crystal; space group; case; functional; remark; result
Y7Pd3; P63mc; (20-21) surface; DFT-r2SCAN; -; surface energy 1.10 J m⁻²
ZnGa2GeP4; I-42m; -; G0W0 with the Wannier-Mott model (from r²SCAN); estimated for the indirect exciton, with the direct one at 2.24 eV, and with the binding by the Wannier-Mott model; computed G0W0+BSE optical gap 2.15 eV
chalcopyrite zinc silicon nitride; -; -; DFT-HSE06; -; formation energy from the elements -0.87 eV per atom
CuCdBeAlTe4; I-4; -; r²SCAN+rVV10; -; formation energy from the elements -0.43 eV per atom
CoNi9; Cmcm; (010) surface; DFT-r2SCAN; on the Ni side of (010), next to Ni; "r2SCAN E_act for surface dissociation of H2O (gas-phase initial state) 0.21 eV; r2SCAN E_act for H2O_ads dissociation 0.75 eV; r2SCAN transition-state energy for H2O dissociation 0.21 eV; r2SCAN energy of H2O fragments coadsorbed on neighboring sites -0.79 eV"
Mn2TiO5; P-1; -; DFT-HSE06; -; "computed smallest direct band-gap energy Eg,dir 2.75 eV; density 4.63 g/cm³; energy above the convex hull of competing phases 21 meV/atom"
SrRu2Ge2; I4/mmm; (001) slab; DFT-r2SCAN; -; surface energy 1.02 J m⁻²
Al3Cr4TiO12; R-3; -; DFT-r2SCAN; -; "shear modulus 112 GPa; elastic modulus 289 GPa"
Mn4AlSi3N8; P-4; -; DFT-r2SCAN; -; "density 4.32 g/cm³; cohesion energy 5.31 eV per atom; electronic density of states at the Fermi level N(EF) 0.311 per eV per atom"
Ba2PbTiO6; Fm-3m; -; DFT-r2SCAN; -; B0 151 GPa
NaAlO2; Pbca; -; DFT-r2SCAN; -; net spin moment 0.00 μB per atom
YCI; C2/m; -; r²SCAN+rVV10; -; "density 5.14 g/cm³; energy above the convex hull of competing phases -20 meV/atom; cohesion energy 5.56 eV per atom; electronic density of states at the Fermi level N(EF) 0.33 per eV per atom"
Cs2SnF4; Aea2; NM calculation; DFT-r2SCAN; -; formation energy from the elements -2.73 eV per atom
HfAl2; Fd-3m; -; DFT-r2SCAN; -; B0 128 GPa
HfMo7; C2/m; (22-1) surface; DFT-r2SCAN; -; work function 4.46 eV
RbPa3O8; P-3m1; -; r²SCAN+rVV10; -; net spin moment 0.00 μB per atom
Ti2SbTe2; P63/mmc; -; r²SCAN+rVV10; -; "maximum local magnetic moment 0.32 μB; Js 0.00 T; absolute value of the spin polarization at EF 0.00 %; ferromagnetic stabilization energy relative to the lowest competing magnetic order -5 meV per magnetic atom"
PdIn2O4; Immm; -; r²SCAN+rVV10; -; net spin moment 0.00 μB per atom
MgCdSiS4; I-4; substitutional Li on the Mg site (Li_Mg); r²SCAN+rVV10, against HSE06's band edges; -; "dopant acceptor ionisation energy from the valence-band edge 0.91 eV; depth of the defect's deepest level from the nearer band edge 0.91 eV"
MgRhIr2AlGe; Pnma; -; DFT-r2SCAN; -; net spin moment 0.00 μB per atom
Ca2Ti3Ge4; P21/c; -; DFT-r2SCAN; -; "shear modulus 61 GPa; elastic modulus 149 GPa"
W28Mo3N48; P31m; -; DFT-r2SCAN; -; mean atomic volume 11.0 Å³ per atom
PdCu47Ge6; P-6; (0001) slab; the study of adsorption in HSE06+D4 (starting from r²SCAN's structures); -; "E_ads(H) from HSE06+D4 -0.38 eV; energy of adsorption of CO from the D4-corrected HSE06 hybrid functional -0.90 eV; hydrogen adsorption energy minus CO adsorption energy from HSE06 with the D4 dispersion correction 0.53 eV"
BaB2S; P4/nmm; -; DFT-HSE06; -; computed smallest direct band-gap energy Eg,dir 0.93 eV
Sc3Mo8N16; R-3m; -; DFT-r2SCAN; -; net spin moment 0.00 μB per atom
Ni5Pt3O12; R3c; -; r²SCAN+U; -; formation energy from the elements -0.92 eV per atom
Tm3NiAl3Si2; P-62m; face: (0 0 1); r²SCAN, with faces that a learned potential relaxed and DFT didn't; -; formation energy of a 5 nm nanoparticle from MLIP-relaxed slabs (no DFT relaxation) -0.567 eV per atom
MgAl2SiP4; I-42m; -; DFT-r2SCAN; -; net spin moment 0.00 μB per atom
GaAl7O12; R-3; (3-2-12) slab; DFT-r2SCAN; -; surface energy 1.92 J m⁻²
ScZr2C2N; Immm; -; DFT-r2SCAN; -; net spin moment 0.00 μB per atom
YAlTe3; Cmc21; neutral Te monovacancy (V_Te), Te-rich growth conditions; HSE06+D3; -; formation energy 3.17 eV
Be7Si11C4N14; Pmc21; -; a calculation of effective masses (r²SCAN on HSE06's structure, without spin-orbit coupling); or more; mh* along the heaviest direction 50 mₑ